formula	space group	system	functional	remark	result
dehydrated amorphous SiO<sub>2</sub> with strained, exposed Si and a free OH density of 1.4 nm⁻²	-	band of the symmetric Si-C stretch of CH3 bonded to Si (mixed with the motion of the slab's own bonds; symmetric Si-O stretch of O bonded to two Si; one mode per cell) at the reacting site after the step O-H* + SiMe3(NMe2) → O-SiMe3* + HNMe2, simulation cell of 1.5 nm²	r2SCAN+rVV10	one small patch, and a learned potential made the glass; the product may have lower forms	mean bond distance of the stretching bonds 1.859 angstrom; longitudinal interatomic force constant (Cartesian IFC) of the bond 15.4 eV/Å²
2-atom Pd nucleus on an Ir(111) substrate	-	energetically best arrangement flat on the substrate	r2SCAN+rVV10	-	r<sub>min</sub>(Pd-Pd) within the cluster 2.77 angstrom; d<sub>min</sub>(Ir_surf) 2.58 angstrom; total Bader charge of the cluster 0.05 e; cluster net spin magnetic moment from Hirshfeld analysis 0.0 Bohr magnetons; E<sub>adh</sub>, frozen free-cluster reference (positive = bound) 6.95 eV
short-circuited Mo(110)/HfO<sub>2</sub>(001)/Mo(110) capacitor with a polar Pca2_1 film	-	8 cation planes thick, bcc Mo strained to fit the film, abrupt single-domain model, polarization counted from cubic fluorite, with 1 O added for each outermost cation at its top interface, polarized away from the top interface, at the interface that the polarization points away from	r2SCAN+rVV10	not checked against measurements	areal density of O(film)–Mo(electrode) contacts 36.9 per nm²; length of the shortest contact between oxygen in the film and molybdenum in the electrode 1.96 angstrom; mean contact distance between the film's oxygen and the electrode's molybdenum atoms 2.13 angstrom; areal density of Hf(film)–Mo(electrode) contacts 17.8 per nm²; length of the shortest contact between hafnium in the film and molybdenum in the electrode 3.10 angstrom; mean contact distance between the film's hafnium and the electrode's molybdenum atoms 3.51 angstrom
CH<sub>3</sub>NHCH(a) → CH<sub>3</sub>NHC(a) + H(a) on CoSi<sub>2</sub>(110)-Co/Si	-	-	harmonic transition-state theory on RPBE//rev-vdW-DF2	-	log10 of the forward rate constant in s⁻¹ at 200 °C 6.0; log10 of the forward rate constant in s⁻¹ at 300 °C 7.4; log10 of the forward rate constant in s⁻¹ at 400 °C 8.4; log10 of the backward rate constant in site⁻¹ s⁻¹ at 300 °C and unit coverages 8.9
gas-phase reaction AlF<sub>3</sub> + HBr → AlBrF<sub>2</sub> + HF	-	-	ωB97M-V//ωB97X-D3(BJ)	-	quantum tunnelling correction factor at 100 °C from the Eckart model for the highest transition state 1; quantum tunnelling correction factor at 200 °C from the Eckart model for the highest transition state 1; quantum tunnelling correction factor at 300 °C from the Eckart model for the highest transition state 1; quantum tunnelling correction factor at 400 °C from the Eckart model for the highest transition state 1
O-modified Ge(100) (18.8 O atoms/nm² added to the clean p(2×2) buckled-dimer surface)	-	recoil ejection of GeO from the surface, whole GeO group kicked away from the surface along its normal, ligands shared with neighbours included, 3 Ge-O and 1 O-Ge surface bonds, Ge 1.11 Å below the topmost atom, 1.28 nm² slab cell at 0 K, single trajectory, 18.21 eV recoil	r2SCAN molecular dynamics	-	θ of ejected GeO<sub>2</sub> (from the normal, on clearing the surface) 56 degrees; lateral KE of the ejected GeO<sub>2</sub> as it comes clear 1.01 eV; internal (rotational + vibrational) kinetic energy of the ejected GeO<sub>2</sub> as it comes clear 1.30 eV; slab kinetic energy as GeO<sub>2</sub> clears the surface 2.59 eV; largest displacement of any substrate atom when the GeO<sub>2</sub> fragment breaks free of the surface 2.17 angstrom
gas-phase proton-transfer reaction IrCl3 + N2H4 → Ir(NH2NH)Cl2 + HCl	-	-	r2SCAN-D4//ωB97X-D3(BJ)	the same calculation in ωB97M-V missed its lab check on activation energies; strong spin-orbit coupling is left out	enthalpy change from the isolated reactants to the transition state of step 1 of 2 on the S = 1 surface at 298 K -66.2 kJ mol⁻¹
bromine transfer to the surface (MoBr<sub>3</sub>* → MoBr<sub>2</sub>* + Br*) on Si-terminated Mo<sub>3</sub>Si(110) with an initial Si adatom density of 17.7 nm⁻²	-	A = 1.35 nm²	harmonic transition-state theory on optB88-vdW//rev-vdW-DF2	the same calculation in rev-vdW-DF2 missed its lab check on clean surfaces' barriers; the surface itself rearranges; an adsorbed state may be short-lived; the search may have missed a lower arrangement of the layer	log10 of the forward rate constant in s⁻¹ at 200 °C 10.7; log10 of the forward rate constant in s⁻¹ at 300 °C 11.0; log10 of the forward rate constant in s⁻¹ at 400 °C 11.2
gas-phase reaction of Ga(CH3)3 with (CH3)2NNH2 to form Ga(CH3N(CH3)NH)(CH3)2 by proton transfer and CH4 elimination	-	-	PW6B95-D3(BJ)//ωB97X-D3(BJ)	the same calculation in ωB97M-V missed its lab check on activation energies	singlet TS enthalpy relative to isolated reactants (T = 298 K) 58.7 kJ mol⁻¹
the reaction HCOOH* → HCOO* + H* on Mo(110) precovered with 1.1 PhMe per nm²	-	1.75 nm² cell	RPBE//rev-vdW-DF2	any barrier to entering the layer is left out	transition-state level on the energy profile, with the gas-phase reactant as zero -0.01 eV
the aqueous cleavage of the Zn-S bond of Zn(OH)(H2O)2-SH (a cluster model of ZnS) by water	-	3 further explicit waters, in pure water, hydrolysis	PBE0-D3(BJ)/SMD//B3LYP-D4	this method missed its lab check; includes the metal's uptake of water; the metal may hold too few waters	free energy of the pre-reaction complex with respect to the isolated reactants at 25 °C -17.9 kJ mol⁻¹; free-energy barrier from the separated reactants for Zn–O bond formation and Zn–S bond cleavage at 25 °C 46.4 kJ mol⁻¹; product-complex free energy at 25 °C, referenced to the free reactants 51.8 kJ mol⁻¹
amorphous Ga-Zn-O with Ga:Zn = 1:2	-	O atom (bonded to 1 Ga and 2 Zn; 2.90 Å from the defect) at an O vacancy (charge 0; the missing O was bonded to 1 Ga and 2 Zn; nearest metals Zn at 1.3 Å, Ga at 1.6 Å, Zn at 1.7 Å, Zn at 3.4 Å and Ga at 3.5 Å)	HSE06 on r2SCAN geometries	such values missed their lab check; a learned potential made the glass	¹⁷O quadrupolar coupling constant C_Q -3.42 MHz
step in which adsorbed RhCl(PF3)2 and adsorbed Al react to give adsorbed Rh(PF3)2 and adsorbed AlCl on Rh(100)	-	-	harmonic transition-state theory on optB88-vdW//rev-vdW-DF2	the same calculation in rev-vdW-DF2 missed its lab check on barriers; a bond is so stretched that an adsorbate may be little more than its pieces; the barrier may be far too high, as the path may not begin at the reactant's lowest pose	log10 of the site-normalized forward rate constant in s⁻¹ at unit coverages, 200 °C 7.9; log10 of the site-normalized forward rate constant in s⁻¹ at unit coverages, 300 °C 8.7; log10 of the site-normalized forward rate constant in s⁻¹ at unit coverages, 400 °C 9.2
gaseous W(C2Me2)(CO)4	-	name: (2-butyne)tetracarbonyltungsten	G0W0@ωB97X-D3(BJ)//ωB97X-D3(BJ)	not checked against measurements	E<sub>B</sub> of occupied level 7 (numbered from the HOMO, degenerate levels grouped) 14.4 eV; E<sub>B</sub> of occupied level 8 (numbered from the HOMO, degenerate levels grouped) 14.6 eV; E<sub>B</sub> of occupied level 9 (numbered from the HOMO, degenerate levels grouped) 14.7 eV; E<sub>B</sub> of occupied level 10 (numbered from the HOMO, degenerate levels grouped) 15.0 eV; E<sub>B</sub> of occupied level 11 (numbered from the HOMO, degenerate levels grouped) 15.0 eV; E<sub>B</sub> of occupied level 12 (numbered from the HOMO, degenerate levels grouped) 15.1 eV
the gas-phase reaction Ru(C2H5)Cp(CO)2 + SiF(OH)(OSiH3)2 → Ru(OSiF(OSiH3)2)Cp(CO)2 + C2H6	-	second reactant: a molecular model of a silanol beside a fluoride; surface modeled: silica	PW6B95-D3(BJ)//ωB97X-D3(BJ)	not checked against measurements	ΔH of reaction at 298 K -36.8 kJ mol⁻¹
non-crystalline In–Ga–Zn oxide with [In]:[Ga]:[Zn] = 1:4:1	-	H atom (of a hydroxyl; nearest O at 1.041 and 1.43 Å; its O has Zn at 2.09 Å (which has 4 O), In at 2.13 Å (5 O), Zn at 2.22 Å (5 O)) at interstitial H (charge -1; as a hydroxyl; nearest metals Zn at 2.4 Å, Ga at 2.5 Å, In at 2.6 Å, Zn at 2.7 Å and Zn at 2.7 Å)	r²SCAN	such values missed their lab check, which had only other elements; a learned potential made the glass; it may ionize in a larger cell; metals trap two of the electrons, and in HSE06 such forms are almost never as stable as charge +1	²H QCC (C_Q) 0.117 MHz; electric field gradient asymmetry parameter 0.08
InGaZnO<sub>4</sub>	P2/m	tungsten–vacancy defect pair (WIn–VGa), cation-ordered structure, In site coordinated by 6 O, average distance 2.19 Å, total magnetic moment 2 μB for q = +2 and 1 μB for q = +1	HISS	-	total mass-weighted distortion ΔQ (+2/+1) 3.86 amu^½ Å; maximum atomic displacement between charge states +2 and +1 0.26 angstrom
unsupported 2-cation-layer (001) slab cleaved from ferroelectric o-HfO<sub>2</sub> (Pca21)	-	polar axis [001], H<sub>2</sub>O-covered surfaces (2 H<sub>2</sub>O/26 Å² each)	one-shot HSE06 on r2SCAN+rVV10 orbitals and geometries	not checked against measurements	parent-crystal ΔE vs. bulk monoclinic (P21/c) 71.9 meV per cation
HfZrO<sub>4</sub>	P-1	lithium dopant on a zirconium site (LiZr), ordered alloy, at the chemical-potential limit that minimizes the defect formation energy, μ_Li = -2.77 eV and μ_Zr = -9.04 eV referenced to the elements	r2SCAN with HSE06 band edges	an unsure finite-size correction; not checked against measurements	formation energy in the -3 charge state with the Fermi level at the valence band maximum 9.14 eV; defect formation energy at mid-gap 1.08 eV
amorphous In-Ga oxide (In:Ga = 3:1)	-	In atom (neighbours O at 2.10, 2.17, 2.17, 2.23 and 2.23 Å; H at 1.92 Å; nearest metal In at 3.15 Å; 1.92 Å from the defect) at an O vacancy holding one H (charge +1; as H on metal; the missing O was bonded to 3 In and 1 Ga; nearest metals In at 2.1 Å, Ga at 2.2 Å, In at 2.2 Å, In at 2.5 Å and In at 3.4 Å)	HSE06 on r2SCAN geometries	such values missed their lab check, which had only other elements; a learned potential made the glass	indium-115 quadrupolar coupling C_Q 133 MHz; electric field gradient asymmetry parameter 0.69
amorphous In-Ga-O with In:Ga = 1:2	-	In atom (bonded to 5 O; 3.75 Å from the defect) at an O vacancy holding one H (charge -1; as H on metal; the missing O was bonded to 3 In and 1 Ga; nearest metals Ga at 1.8 Å, In at 2.2 Å, In at 2.4 Å, In at 2.7 Å and Ga at 2.8 Å)	LAK on r2SCAN geometries	such values missed their lab check, which had only other elements; a learned potential made the glass; metals trap two of the electrons, and in HSE06 such forms are almost never as stable as charge +1; includes a lasting rearrangement of the glass	indium-115 quadrupolar coupling C_Q 206 MHz
single S atom inserted into amorphous Ta<sub>2</sub>N	-	average over simulation cells, zero-point energy not included	PBEsol on rescaled r2SCAN geometries	not checked against measurements; an unconverged hop may be higher; for H in metallic glasses such barriers are mostly above the measured ones; a learned potential made the glass	activation energy for permeation per atom relative to triplet S<sub>2</sub> gas 0.69 eV
ruthenium(0001) carrying a quarter monolayer of oxygen in hcp hollows, (2×2)	-	band of the C-C stretch of CH bonded to two C and Ru (the 3rd highest in wavenumber of 3 such; 3 modes per cell) at the reacting site after the step RuCp2 → C10H9Ru* + H* (RuCp2 dissociates at a C-H bond of a ring), simulation cell of 1.0 nm²	rev-vdW-DF2	such values missed their lab check in r2SCAN+rVV10; the product may have lower forms	mean harmonic wavenumber weighted by IR intensity 1087 1/cm
Hf(N(CH3)2)3(NH3)Cp adsorbed on Hf/N-terminated HfN(100)	-	-	optB88-vdW//rev-vdW-DF2	the same calculation in rev-vdW-DF2 missed its lab check; some starts fell apart, so it may be short-lived	formation energy taking Hf(s), CH<sub>4</sub>(g), NH<sub>3</sub>(g) and H<sub>2</sub>(g) as the reference states 5.51 eV
diffusion of the pair of substitutional Ta and a vacancy on Al sites in bulk θ-CuAl2	-	-	RPBE	not checked against measurements	barrier to migration 1.35 eV
2H-AlN	-	silicon–zirconium defect pair (SiAl–ZrAl), charge +1, spin 1/2, about C1 symmetry, nucleus: Al with 4 N at 1.86 to 1.89 Å, 3.14 Å from the atom with the most spin	DD-PBE0 on HSE06 geometries	the isotropic part lacks core polarization	²⁷Al Fermi contact coupling A<sub>iso</sub> 15.4 MHz; b(²⁷Al) = (A<sub>∥</sub> − A<sub>iso</sub>)/2 1.54 MHz
Be-doped rocksalt AlN with 18.8% cation substitution and charge-compensating vacancies on 6.25% of the nitrogen sites	-	zero pressure, one Al<sub>39</sub>Be<sub>9</sub>N<sub>45</sub> SQS	GGA-PBEsol	not checked against measurements	a 4.028 angstrom
BiSbTe<sub>3</sub>	P2/m	carbon dopant on an antimony site (CSb), chemically ordered alloy	r2SCAN+rVV10	-	minimum C–Te interatomic distance in charge state +1 2.08 angstrom; displacement of C from the lattice site in charge state +1 1.34 angstrom; minimum C–Te interatomic distance in charge state 0 2.09 angstrom; displacement of C from the lattice site in charge state 0 1.33 angstrom; minimum C–Te interatomic distance in charge state -1 2.24 angstrom; displacement of C from the lattice site in charge state -1 0.57 angstrom
ferroelectric o-phase (Pca21) Hf<sub>0.5</sub>Zr<sub>0.5</sub>O<sub>2</sub> (001) layer between two grounded Ti-terminated TiN (111) contacts	-	8 cation planes thick, ordered alloy, rock-salt TiN strained to fit the film, abrupt single-domain model, polarization counted from cubic fluorite, polarized from bottom to top, with one added H atom between cation planes 3 and 4 from the bottom, one per 79 Å², neutral cell	RPBE on r2SCAN+rVV10 geometries	not checked against measurements; the film became distorted at an interface	added-H formation energy with H<sub>2</sub> at 0 K as reference, no corrections 2.07 eV
C on Te's site beside a vacancy of Te across the layer in free-standing monolayer 2H-MoTe2	-	-	r2SCAN+rVV10	-	q at E<sub>F</sub> = E<sub>VBM</sub> + E<sub>g</sub>/2 0.00 e
regular near-interface Ge-Ge bond in a nitrided-GeO<sub>2</sub>/Ge(001) stack	-	1.1 Å into the Ge from interface 2, total charge 0, reaction: among the atoms of Ge-Ge + NH3, a step that breaks Ge-N, Ge-Ge and N-H and forms Ge-H, Ge-H, Ge-O and Ge-N	RPBE	one path at one site in one model; a more direct path may be much lower; an end point may not be fully relaxed; more than one step, with one saddle converged; not checked against measurements	TS energy referenced to the separated reactants, neutral site and gas-phase NH<sub>3</sub> 3.03 eV
Cl-terminated Si(100)-(2×1), one Cl per dimer atom	-	etch step (*Si)2(*SiCl)SiCl + Cl(g) → (*Si)(*SiCl)SiCl2 + *Si• (Cl• breaking the Si-Si back bond; biaxially strained by -2%), cell area 1.14 nm²	r2SCAN+rVV10	this method missed its lab check on barriers; a barrierless path may exist; a lower path may exist; its electronic state is in doubt; semilocal DFT tends to lower or remove radicals' barriers; the saddle may be that of another motion	backward barrier from an intermediate 1.34 eV